Simulation summary

When a shorted capacitor of tetragonal (P4mm) PbZr0.5Ti0.5O3 (001) between Au(001) electrodes (17 cation planes thick, ending in (Zr,Ti)O2, ordered alloy, fcc Au strained to fit the film, abrupt single-domain model) is calculated with r²SCAN+rVV10 (remark: not checked against measurements; sensitive to the k-mesh), the out-of-plane internal field E_int in the film (positive if parallel to the polarization) is -3.6 MV/cm.
We ran transition-state theory on r²SCAN+rVV10 on one H2 molecule in a-CaMgSi₂O₆ (at one cell's bottleneck, in a ring of 2 Mg, 3 Si and 5 O atoms, centred 2.01 Å from the nearest atom of the undisturbed glass, closest contact H to O 2.16 Å) (remark: not checked against measurements; a learned potential made the glass; one of the path's saddles is unconfirmed, so the barrier may be too low; uncertain by an order of magnitude or more; a real film may be far more permeable) and found that its log10 P at 25 °C for that cell (dilute-gas permeability P in mol/(m·s·Pa)) is -27.8, its log10 P at 200 °C for that cell (dilute-gas permeability P in mol/(m·s·Pa)) is -22.3, its log10 P at 400 °C for that cell (dilute-gas permeability P in mol/(m·s·Pa)) is -19.4 and its log10 P at 900 °C for that cell (dilute-gas permeability P in mol/(m·s·Pa)) is -16.5.
When S at the O position in ZnGaInO₄ [P2/m, monoclinic] (Ga and Zn ordered in rows, charge 0, Cs symmetry, atom: the defect's S, with 1 Ga and 3 In as neighbours) is calculated with RPBE at r²SCAN's lattice (remark: the structure may be metastable in r2SCAN), the Einstein wavenumber ν̃_E in the stiffest direction with the remaining atoms held fixed is 447 cm⁻¹.
When molecular O₂ at an interstitial site in a-Ga-Zn-O (Ga:Zn atomic ratio 5:1) (at a site beside a void where it rests at charge 0 as a triplet O2 molecule, with O bonded to no metal, and O bonded to no metal) is calculated with HSE06 (relaxed in HSE06) (remark: a learned potential made the glass; not checked against measurements, and a related check on crystals missed; one site in one model), the effective U of the defect is 0.01 eV.
We ran rev-vdW-DF2 on interstitial nitrogen just below the tungsten (100) surface (1.2 N atoms/nm², most stable site 2.15 to 4.3 Å deep) and found that its N vib. freq. (fixed host, min. of 3 modes) is 429 cm⁻¹, its middle of three vibrational eigenfrequencies with only the N atom free to move is 432 cm⁻¹ and its wavenumber ν̃ of the highest of three localised nitrogen vibrations in a static lattice is 904 cm⁻¹.
When wurtzite GaN co-doped with Be (4.17% of cation sites) and Zr (4.17% of cation sites) (stress-free, one quasi-random Ga44Be2Zr2N48 cell, single domain) is calculated with r²SCAN+rVV10 (remark: not checked against measurements), the piezoelectric coefficient e33 is 0.87 C/m2, the piezoelectric coefficient e31 is -0.43 C/m2, the piezoelectric coefficient e15 is -0.29 C/m2 and the clamped-film piezoelectric coefficient e31,f is -0.67 C/m2.
We ran TASK on r²SCAN geometries on heavily As-doped ZnO (P6₃mc) at a doping level of 5.9×10²⁰ cm⁻³ (1.39% of Zn replaced) (periodic array of neutral dopants, at the undoped r2SCAN lattice, site symmetry m, no spin-orbit coupling) (remark: not checked against measurements; another form is close in energy, and other methods may prefer it; one dopant per cell can't show mixed charge states) and found that its number of free electrons donated by each dopant atom is 1.
When the carbon recoil atom in SiC [F-43m, cubic] (bonded to 4 Si, 184-atom cell at 0 K, kicked along [-0.2 -1 -0.57], 29° from pointing at a bonded neighbour, on a line that passes 0.9 Å from the Si atom 1.6 Å ahead, one trajectory after a recoil of 35.7 eV) is calculated with r2SCAN (remark: not checked against measurements), the stored energy E_stored of the displacement damage after structural relaxation is 6.42 eV.